DFT results

1. HgCr2S4 (mercury chromium sulfide) in Fd-3m: r2SCAN+DMFT at 600 K with a fixed double counting DMFT average long-lived local moment per Cr atom 3.07 μB